We ran PBE0-D3(BJ)//ωB97X-D3(BJ) on the gas-phase addition Ta((CH3)3CN)(N(CH3)2)3 + H2 → TaH((CH3)3CNH)(N(CH3)2)3 (remark: not checked against measurements) and found that its reaction enthalpy at 298 K is 11.9 kJ/mol.

When the gas-phase ligand exchange TaCl5 + Al(C2H5)3 → Ta(C2H5)Cl4 + Al(C2H5)2Cl is calculated with r2SCAN-D4//ωB97X-D3(BJ) (remark: not checked against measurements), the reaction enthalpy at 298 K is -53.0 kJ/mol.